## NiCo<sub>5</sub>Pd<sub>2</sub> (P3m1, no. 156), +3% biaxial (0001) strain at constant perpendicular cell length
DFT (LDA) results
net magnetic moment μ: 1.14 Bohr magnetons per atom

## IrMn (P4/mmm)
DFT-PBEsol results
net magnetic moment μ: 0.00 Bohr magnetons per atom

## TiHf<sub>2</sub>VO<sub>8</sub> (Pmmm, no. 47), at the lattice parameters of TiHf<sub>2</sub>NbO<sub>8</sub>
DFT-PBE results
net magnetic moment μ: 0.08 Bohr magnetons per atom

## MgTiAgTl (F-43m, no. 216), at the lattice parameters of MgHfAgTl
DFT-r2SCAN results
net magnetic moment μ: 0.32 Bohr magnetons per atom

## CrVO4-type iron vanadate
r²SCAN0 results
remark: not the ground state
net magnetic moment μ: 0.83 Bohr magnetons per atom

## RhCo (P-6m2, no. 187)
rev-vdW-DF2 results
net magnetic moment μ: 1.18 Bohr magnetons per atom

## Mn<sub>2</sub>NCl (P3m1, no. 156), at the lattice parameters of Co<sub>2</sub>NCl
AM05 results
net magnetic moment μ: 0.70 Bohr magnetons per atom

## cesium tetrachlorochromate(II) (I4/mmm, no. 139), ε<sub>biax</sub> = +2% in the (001) plane
DFT-PBE results
net magnetic moment μ: 0.57 Bohr magnetons per atom